First-principles data

Calculations on an O atom (bonded to 2 In and 2 Zn; 3.37 Å from the defect) at interstitial H (charge +1; as a hydroxyl; nearest metals Zn at 2.4 Å, Zn at 2.5 Å, Zn at 2.5 Å, In at 2.7 Å and Ga at 2.9 Å) in InGaZnO4 in the amorphous phase with DFT (r2SCAN) (remark: such values missed their lab check; a learned potential made the glass) yield a ¹⁷O quadrupole coupling constant (C_Q) of 1.25 MHz and an EFG tensor asymmetry of 0.85.